First-principles data

| formula | space group | system | functional | remark | result |
|---|---|---|---|---|---|
| cubic HfCo5 | F-43m | - | optB86b-vdW | - | DOS near E_F (about ±0.2 eV) 1.358 states/eV per atom; spin polarization P close to the Fermi level -71.52 %; largest local spin magnetic moment μ_spin 1.620 Bohr magnetons |
| tetragonal NbW4Mo5 | P4/mmm | -1% uniaxial strain along [001] | SCAN+rVV10 | doubtful | DOS near E_F (about ±0.2 eV) 0.556 states/eV per atom |
| rhombohedral Ta5CN4 | R-3m | at 4.5 GPa | HSE06 | - | DOS near E_F (about ±0.2 eV) 0.318 states/eV per atom |
| tetragonal Cr4PtPd2Ni3 | P4mm | - | BLYP | not the ground state | DOS near E_F (about ±0.2 eV) 1.163 states/eV per atom; spin polarization P close to the Fermi level 4.27 % |
| In3GaTe3Se | Cm | -0.75% uniaxial strain along [010] | r2SCAN | - | DOS near E_F (about ±0.2 eV) 0.400 states/eV per atom; energy difference ΔE with respect to the unstrained lattice 0.297 meV/atom; uniaxial stress (+ tensile, − compressive) -0.378 GPa |
| cubic yttrium monoxide (YO) | Fm-3m | - | GW (G₀W₀@PBE) | - | DOS near E_F (about ±0.2 eV) 0.409 states/eV per atom; ⟨v_F⟩ 8.356 10⁵ m/s |
| CrB-type VB | Cmcm | - | PBEsol | - | DOS near E_F (about ±0.2 eV) 0.306 states/eV per atom; ⟨v_F⟩ 4.021 10⁵ m/s |
| hexagonal tungsten carbide (WC) | P63/mmc | - | AM05 | - | DOS near E_F (about ±0.2 eV) 0.515 states/eV per atom |
| orthorhombic IrCuAl2 | Cmme | -2.4% uniaxial strain along [010], other dimensions held | LDA | - | DOS near E_F (about ±0.2 eV) 0.087 states/eV per atom |
| rhombohedral Ta3Ru4Zn | R-3m | - | LDA (VWN) | - | DOS near E_F (about ±0.2 eV) 0.578 states/eV per atom |
| trigonal Co2AlSn2 | P-3m1 | - | MS0 | - | DOS near E_F (about ±0.2 eV) 0.334 states/eV per atom |
| NdNb2Al4 | I4/mmm | - | PBEsol | doubtful | DOS near E_F (about ±0.2 eV) 1.253 states/eV per atom; largest local spin magnetic moment μ_spin 3.175 Bohr magnetons |